Calculated properties

## a-SiO2 (4.1 OH/nm²), reaction O-H* + Ru(EtCp)2 → O-Ru(EtCp)* + EtCpH (Ru(EtCp)2 = bis(ethylcyclopentadienyl)ruthenium) at a full inhibitor layer of trimethoxy(propyl)silane (bound by Si(nPr)(OMe)3 + H* → SiC5H13O2* + CH4O; 2.8 per nm²), less one molecule per cell,, A = 1.45 nm², P = 10 Pa
transition-state theory on rev-vdW-DF2//r2SCAN+rVV10 results
remark: not checked against measurements; one patch of a glass that a learned potential made; the slab has a lower form; with estimated vibrations
log10(r_net / s⁻¹) per site at 150 °C, competing reactions neglected: -24.2
log10(r_net / s⁻¹) per site at 250 °C, competing reactions neglected: -19.8
log10(r_net / s⁻¹) per site at 350 °C, competing reactions neglected: -17.0